{"compound": "monoclinic Zn6Sb3AsO12", "space_group": "Pc", "method": "DFT-PBEsol", "transverse wave speed c_T in a polycrystalline solid [km s⁻¹]": 1.757, "elastic-constant Debye temperature T_D [K]": 229.7}
{"compound": "LaCe2Sn3Bi6", "space_group": "C2/m", "method": "PET-OMat-S (machine-learned potential)", "transverse wave speed c_T in a polycrystalline solid [km s⁻¹]": 1.281, "elastic-constant Debye temperature T_D [K]": 139.1}
{"compound": "monoclinic SrPb3Ge2Se8", "space_group": "C2", "method": "PET-OMAD-S (machine-learned potential)", "transverse wave speed c_T in a polycrystalline solid [km s⁻¹]": 1.340, "elastic-constant Debye temperature T_D [K]": 147.6}
{"compound": "triclinic TaNb2MoAs4", "space_group": "P1", "method": "DFT-r2SCAN", "transverse wave speed c_T in a polycrystalline solid [km s⁻¹]": 3.331, "elastic-constant Debye temperature T_D [K]": 427.6}
{"compound": "orthorhombic ScPdCu2Ni2", "space_group": "Imm2", "method": "PET-OMat-S (machine-learned potential)", "transverse wave speed c_T in a polycrystalline solid [km s⁻¹]": 2.805, "elastic-constant Debye temperature T_D [K]": 394.0}
{"compound": "orthorhombic Ta3V2Pd", "space_group": "Cmmm", "method": "MACE-MPA-0 (machine-learned potential)", "transverse wave speed c_T in a polycrystalline solid [km s⁻¹]": 2.135, "elastic-constant Debye temperature T_D [K]": 283.6}
{"compound": "orthorhombic Rh5Si2Ge", "space_group": "Pbam", "method": "MACE-MPA-0 (machine-learned potential)", "transverse wave speed c_T in a polycrystalline solid [km s⁻¹]": 2.904, "elastic-constant Debye temperature T_D [K]": 403.7}
{"compound": "Cd5Se2STe2", "space_group": "Imm2", "method": "SevenNet-l3i5+D3(BJ) (machine-learned potential)", "transverse wave speed c_T in a polycrystalline solid [km s⁻¹]": 1.474, "elastic-constant Debye temperature T_D [K]": 159.2}
{"compound": "hexagonal Zr3NiIrPdAl3", "space_group": "P-6", "method": "PET-OMat-S (machine-learned potential)", "transverse wave speed c_T in a polycrystalline solid [km s⁻¹]": 2.638, "elastic-constant Debye temperature T_D [K]": 341.2}
{"compound": "triclinic BaGe7As10P2", "space_group": "P-1", "method": "SevenNet-l3i5 (machine-learned potential)", "transverse wave speed c_T in a polycrystalline solid [km s⁻¹]": 1.640, "elastic-constant Debye temperature T_D [K]": 186.3}
{"compound": "cubic Sr6AlInO2", "space_group": "Fm-3m", "method": "SevenNet-l3i5 (machine-learned potential)", "transverse wave speed c_T in a polycrystalline solid [km s⁻¹]": 2.288, "elastic-constant Debye temperature T_D [K]": 248.0}
{"compound": "FeCuPt3Pd4", "space_group": "Fmm2", "method": "SevenNet-0 (machine-learned potential)", "transverse wave speed c_T in a polycrystalline solid [km s⁻¹]": 1.704, "elastic-constant Debye temperature T_D [K]": 233.6}
{"compound": "orthorhombic Al5P3Sb2", "space_group": "Imm2", "method": "PET-OMat-S (machine-learned potential)", "transverse wave speed c_T in a polycrystalline solid [km s⁻¹]": 3.416, "elastic-constant Debye temperature T_D [K]": 391.0}
{"compound": "monoclinic Zn4Sn3SiP8", "space_group": "C2", "method": "PET-OMAD-S (machine-learned potential)", "transverse wave speed c_T in a polycrystalline solid [km s⁻¹]": 3.006, "elastic-constant Debye temperature T_D [K]": 359.2}
{"compound": "Co3Pt4Cu", "space_group": "P4/mmm", "method": "DFT-PBEsol", "transverse wave speed c_T in a polycrystalline solid [km s⁻¹]": 2.616, "elastic-constant Debye temperature T_D [K]": 369.7}
{"compound": "MgMnIn4Se7S", "space_group": "Cm", "method": "PET-OMat-S (machine-learned potential)", "transverse wave speed c_T in a polycrystalline solid [km s⁻¹]": 1.847, "elastic-constant Debye temperature T_D [K]": 208.3}